Computed values

| formula | case | method | remark | shortest bond length Ru-Ru [Å] | longest bond length Ru-Ru [Å] | bond length Ru-P (to the adsorbate) [Å] |
|---|---|---|---|---|---|---|
| bare Ru(0001) slab | surface Ru atom (bonded to 9 Ru, and to P of the adsorbate; 0.1 Å above the adsorbate-free surface's top heavy atom; one of 3 alike) beside reacted PCl3 (split into P (on Ru) and 3 × Cl (on Ru)), at a coverage of 0.99/nm² | r2SCAN+rVV10 | other products may be lower | 2.55 | 2.86 | 2.29 |